Compound, Space group, Case, Functional, Result
CaCd2P2, No. 164, -2% biaxial strain in the (0001) plane, GGA-PBEsol, strain normal to the (0001) plane 1.452 %
SbNb2BiO10, No. 6, -, PET-OMAD-S (machine-learned potential), volume 14 Å³ per atom